First-principles data

1. Co2CaGe2 (I4/mmm, No. 139): DFT-LDA density of states within about 0.2 eV of the Fermi level 0.448 states/eV per atom
2. SnLuPBr (R3m, No. 160), +0.75% uniaxial strain along [0001]: rVV10 density of states within about 0.2 eV of the Fermi level 0.603 states/eV per atom, mean Fermi velocity 2.368 10⁵ m/s, energy relative to the unstrained cell 0.162 meV/atom, uniaxial stress, positive in tension 0.237 GPa
3. CrFeB8 (P2/m), +1.2% biaxial strain in the (001) plane: GGA-PBE (remark: doubtful: the average over energy may be far from the value at the Fermi level itself, and can even change the other way) density of states within about 0.2 eV of the Fermi level 0.175 states/eV per atom
4. cubic perovskite BaMoO3 (Pm-3m), +2% biaxial strain in the (110) plane: vdW-DF-C09 (remark: doubtful: the k-mesh, or the interpolation on it, may be too coarse) density of states within about 0.2 eV of the Fermi level 0.393 states/eV per atom
5. Ni3Zn3GaSb (Amm2), +2.4% biaxial strain in the (001) plane, other dimensions held: WC density of states within about 0.2 eV of the Fermi level 0.429 states/eV per atom
6. Ba2AsVO6 (P4/mmm, No. 123), on the lattice of Ba2SbVO6: GGA-PBE density of states within about 0.2 eV of the Fermi level 0.154 states/eV per atom, spin polarisation near the Fermi level 6.73 %, largest spin moment on one atom 0.094 μB
7. ZrCo2SrO6 (P4/mmm, No. 123), at 9 GPa: GGA-PBE (remark: doubtful) density of states within about 0.2 eV of the Fermi level 0.320 states/eV per atom
8. PbRuPAs (P3m1): GGA-PBEsol density of states within about 0.2 eV of the Fermi level 0.543 states/eV per atom, mean Fermi velocity 5.265 10⁵ m/s